According to hybrid DFT (HSE06), monoclinic TiRbPS5 in C2/m has a computed electronic band gap of 2.2 eV. At the DFT (r2SCAN) level, hexagonal OsHfSi in P-62m shows a computed electronic band gap of 0.0 eV.